Simulation summary

We ran a hydrogen-like model (on r2SCAN's band mass) on interstitial Au in vysotskite (PdS) (space group P42/m) (remark: a hydrogen-like estimate) and found that its donor level below the CBM (HSE06) is 0.02 eV.

We ran the study of a defect in HSE06 (with r2SCAN's lattice and size correction) on interstitial Cl in beta-Al2TiO5 (space group Cmcm) and found that its donor level below the CBM (HSE06) is 2.68 eV, its acceptor transition level of the defect above the valence band maximum (HSE06) is 2.16 eV and its HSE06 ionization energy of the deepest defect level, measured from the nearer band edge is 2.16 eV.

We ran the study of a defect in HSE06 (with r2SCAN's lattice and size correction) on substitutional Mn on the In site (MnIn) in monoclinic InAl$_3$N$_4$ (space group No. 8) and found that its donor level below the CBM (HSE06) is 2.49 eV, its acceptor transition level of the defect above the valence band maximum (HSE06) is 2.10 eV and its HSE06 ionization energy of the deepest defect level, measured from the nearer band edge is 1.44 eV.

When substitutional Rh on the Cd site (RhCd) in tetragonal Mg$_2$CdZnSe$_4$ (space group No. 121) is calculated with the study of a defect in HSE06 (with r2SCAN+rVV10's lattice and size correction), the donor level below the CBM (HSE06) is 2.21 eV, the acceptor transition level of the defect above the valence band maximum (HSE06) is 2.22 eV and the HSE06 ionization energy of the deepest defect level, measured from the nearer band edge is 0.52 eV.